DFT results

[r2SCAN meta-GGA] SrIrGa4 [Pmma], 193Ir Mössbauer spectrum: Ir Mössbauer ΔEQ = -0.27 mm/s